According to PBEsol+DMFT, Pd incorporated on the Nb sublattice in L12 NbRh3 (Pd doping level: 25%) has a largest lasting moment of a d shell in the paramagnet of 0.083 μB and a largest instantaneous moment of a d shell of 1.704 μB.
According to PBEsol+DMFT, the (100) surface of Cs2MnF2Cl4 (I4/mmm) (3.4 Å film) has a largest lasting moment of a d shell in the paramagnet of 3.146 μB and a largest instantaneous moment of a d shell of 3.337 μB.
At the PBEsol+DMFT level, O substituting for F (site 1 of 3) in NiBF5 (C2/c) (1 in 20) (remark: not the ground state) shows a largest lasting moment of a d shell in the paramagnet of 1.931 μB and a largest instantaneous moment of a d shell of 1.948 μB.
According to PBEsol+DMFT, cubic TiMnFeCo (No. 216) has a largest lasting moment of a d shell in the paramagnet of 3.264 μB and a largest instantaneous moment of a d shell of 3.489 μB.
According to PBEsol+DMFT, a neutral N-on-C antisite defect in trigonal CoAg3C6N6 (No. 162) (32-site supercell) has a largest lasting moment of a d shell in the paramagnet of 0.661 μB and a largest instantaneous moment of a d shell of 1.348 μB.
At the PBEsol+DMFT level, the (100) surface of Fe4RhPd4 (I4/mmm) (7.9 Å film) shows a largest lasting moment of a d shell in the paramagnet of 2.827 μB and a largest instantaneous moment of a d shell of 2.967 μB.
According to PBEsol+DMFT, orthorhombic Nb2WSi6 (No. 21) has a largest lasting moment of a d shell in the paramagnet of 0.079 μB and a largest instantaneous moment of a d shell of 1.708 μB.
At the PBEsol+DMFT level, a neutral Li vacancy in monoclinic LiLa2MoO6 (No. 14) (40-site supercell) shows a largest lasting moment of a d shell in the paramagnet of 0.833 μB and a largest instantaneous moment of a d shell of 1.631 μB.